Crystal, Symmetry, Case, Theory, "Cr site-projected magnetic moment inside the PAW augmentation sphere, defect charge -1 [μB]", "Cr site-projected magnetic moment inside the PAW augmentation sphere, defect charge -2 [μB]"
ordered In0.25Al0.75As, "P-43m, No. 215", "Cr(Al) defect, an ordered alloy", r2SCAN, 3.31, 3.58